Calculated properties

LDA on rescaled PBEsol geometries gives the [3-31] step on the (110) surface of WSi₂ (tungsten silicide) (C11b structure, unreconstructed, one layer high) (remark: the same calculation in r2SCAN+rVV10 missed its lab check) an isolated-step energy per unit length (extrapolated from terrace widths of 3.4 to 10.2 Å) of 135.5 meV/Å.